compound, symmetry, system, theory, fraction of bulk bonds broken in the ideal cut (bond cutoff 3.27 Å) [%], share of atoms with fewer nearest neighbours than in the bulk (ideal cut) [%]
orthorhombic ZrSi2, Cmcm, "free-standing 0.59 nm diameter [100] nanowire, wire stoichiometry Zr2Si4, 6 atoms in the 1D unit cell", r2SCAN, 46, 100